* alpha-quartz SiO2 (P3221), Sn on Si's site, net spin 0 μB at charge 0 and 1 μB at charge -1: HSE06 (remark: the same atoms are lower as another defect) mass-weighted lattice relaxation ΔQ between the 0 and -1 charge states 6.16 amu^½ Å, maximum atomic displacement between charge states 0 and -1 0.78 angstrom
* low-density a-InGaZnO4 model with ρ = 4.75 g·cm⁻³, O atom (neighbours Ga at 1.92 Å (which has 4 O), In at 2.19 Å (5 O), In at 2.23 Å (5 O), Zn at 2.23 Å (4 O); 3.85 Å from the defect) at an O vacancy (charge 0; the missing O was bonded to 2 Ga and 1 Zn; nearest metals Ga at 2.1 Å, Ga at 2.4 Å, Zn at 2.6 Å, In at 3.6 Å and In at 3.6 Å): r2SCAN (remark: such values missed their lab check; a learned potential made the glass) ¹⁷O NMR quadrupolar coupling parameter C_Q 3.89 MHz, η_Q 0.50
* freestanding HfO2 membrane with (-111) faces and 5 cation layers, derived from the monoclinic P21/c polymorph, with 6 H2O taken up on each face per 44 Å² cell: r²SCAN+rVV10 (remark: not checked against measurements) effective coordination number (ECN) in cation layer 1 from the surface, top and bottom averaged 6.7, effective coordination number (ECN) in cation layer 2 from the surface, top and bottom averaged 6.8, effective coordination number (ECN) in cation layer 3 from the surface, top and bottom averaged 6.8
* clean ruthenium (0001) surface, reaction MoO2Cl2 → MoO2Cl* + Cl* at a full inhibitor layer of (dimethylamino)trimethylsilane (bound by SiMe3(NMe2) → SiC5H14N* + ½ H2; 1.9 per nm²), 1.57 nm² cell: r²SCAN+rVV10 (remark: not checked against measurements; a lower path may exist; the inhibitors move aside, over an unknown barrier; the top may be a constrained point on the way into the layer) apparent barrier (transition state vs. separated reactants) -0.75 eV
* amorphous Si3N4 with 4.3 NH2 and 4.3 NH per nm², band of the antisymmetric N-H stretch of NH2 bonded to Si (the higher in wavenumber of 2 such; one mode per cell), 1.2 nm² cell: PBEsol (remark: one small patch, and a learned potential made the glass) average interatomic distance in the bonds that stretch 1.022 angstrom
* thermal ALD of MoSi2 on Si-terminated hexagonal MoSi2(10-11) from MoCl4, then SiHCl3, then H2, doses: 10 Pa for 2 s then 100 Pa for 10 s then 100 Pa for 10 s, with 5 s purges: a mean-field microkinetic model on RPBE//rev-vdW-DF2 (worse than guessing on published processes) (remark: this model missed its lab check; some by-products' volatility is assumed; saturation is unsure, as dense layers rebuild the surface; no growth of MoSi2; that may be false, as this functional puts deposition too far uphill; not yet steady) net Mo GPC at 300 °C 0.057 atoms/nm², net Si GPC at 300 °C -0.021 atoms/nm²
* bare Si(100) p(2×2) surface with tilted dimers, N atom (bonded to 3 Si of the surface) of reacted NF3 (split into N (on Si) and 3 × F (on Si)), coverage 0.85 per nm²: PBEsol ΔSCF on r²SCAN+rVV10 geometries (remark: other products may be lower) N 1s binding energy (referenced to the vacuum level of the adsorbate-free surface, calibrated to one measured line) 402.46 eV
* H-saturated 4H-SiC(11-20), reaction SiHCl(g) + H* → SiH2Cl* (insertion in a surface bond) at a surface Si atom, 1.07 nm² cell: transition-state theory on rev-vdW-DF2//r²SCAN+rVV10 (remark: not checked against measurements) log10 of the rate in s⁻¹ per unoccupied site for gas-phase reactant at 1 Torr crossing the barrier at 1100 °C 2.6, log10 of the rate in s⁻¹ per unoccupied site for gas-phase reactant at 1 Torr crossing the barrier at 1350 °C 2.5, log10 of the rate in s⁻¹ per unoccupied site for gas-phase reactant at 1 Torr crossing the barrier at 1600 °C 2.5, log k (base 10, s⁻¹) referenced to the adsorbed state, T = 1100 °C 11.0, log k (base 10, s⁻¹) referenced to the adsorbed state, T = 1350 °C 11.2, log k (base 10, s⁻¹) referenced to the adsorbed state, T = 1600 °C 11.3
* gas-phase reaction LaCl3(NH3) → LaCl3 + NH3: a collision-limit estimate on CCSD(T)//PBE0-D3(BJ) (remark: not checked against measurements) upper limit of log10 k∞ (k∞ in s⁻¹) at 200 °C 4.1, upper limit of log10 k∞ (k∞ in s⁻¹) at 300 °C 6.4, upper limit of log10 k∞ (k∞ in s⁻¹) at 400 °C 8.0
* vertical heterostructure of MoS2, WS2 and MoS2 monolayers stacked AbA CaC AbA from the bottom up, sites lettered from the bottom, anions in capitals, strained to a common lattice: optB86b-vdW (remark: not checked against measurements) interlayer spacing between layers 1 and 2 from the bottom (nearest atomic planes) 3.054 angstrom, interlayer spacing between layers 2 and 3 from the bottom (nearest atomic planes) 3.054 angstrom
* bare W(110), reaction MoF6 → MoF5* + F* at a full inhibitor layer of acetylacetone (enol) (bound by Hacac → C5H7O2* + ½ H2; 2.7 per nm²), 1.48 nm² cell, gas at 10 Pa: transition-state theory on optB88-vdW//r²SCAN+rVV10 (remark: not checked against measurements; each molecule is taken to wait as the bound ion; from a constrained structure, not a true saddle; the adsorbed precursor is ionized, so this holds only at about one per cell; the inhibitors move aside, over an unknown barrier; the rate leaves out the wait in a deeper state, so may be far too fast; the top may be a constrained point on the way into the layer; with estimated vibrations) k_B T² d ln k/dT for the reaction from the adsorbed state at 400 °C 0.81 eV, log10[k(400 °C)/s⁻¹] for the adsorbed precursor state reacting 6.1, log10 of the site-normalized forward reaction rate in s⁻¹ at 400 °C, treating the reaction as irreversible 3.8